Calculated properties

NaGaOS in P3m1 by PW91 -> calculated band gap 0.00 eV
Al₂O₃ in Pna2₁ by r2SCAN+D3(BJ)-ATM -> electron effective mass 0.39 m_e